First-principles data

Compound & Symmetry & Functional & Remark & Enthalpy of mixing ΔH_mix from the I4mm end members HfTiTa2Ge2 and HfVTa2Ge2 [meV atom⁻¹] \\
\hline
Hf2TiVTa4Ge4 & Amm2 & GGA-PBEsol & doubtful: the cell and its end members may not have kept one structure & -1.635 \\